DFT results

1. the reaction CH2C(CH)N* → CHC(CH)N* + H* on Co/Si-terminated CoSi2(110): r²SCAN+rVV10//rev-vdW-DF2 (remark: the same calculation in rev-vdW-DF2 missed its lab check) ETS − EIS, with the adsorbed reactant as initial state 0.67 eV
2. reaction CO* → C* + O* on Mo(110) precovered with 2.3 acac per nm², 1.75 nm² cell, acac: acetylacetonate: rev-vdW-DF2 (remark: this method missed its lab check on clean surfaces' barriers; the layer has a lower arrangement that the search missed) ETS − EIS, with the adsorbed reactant as initial state 0.80 eV, Ea,rev (from separately adsorbed products) 2.63 eV